## a-InGaZnO4 obtained at a quenching rate of 270 K ps⁻¹, Zn atom (bonded to 3 O; to 4 O without the defect; 1.67 Å from the defect) at an O vacancy (charge 0; the missing O was bonded to 1 Ga and 2 Zn; nearest metals Ga at 1.5 Å, Zn at 1.7 Å, Zn at 1.9 Å, Ga at 2.7 Å and Ga at 2.7 Å)
LAK on r²SCAN geometries results
remark: such values missed their lab check; a learned potential made the glass; includes a lasting rearrangement of the glass
quadrupole coupling C_Q of ⁶⁷Zn: 14.5 MHz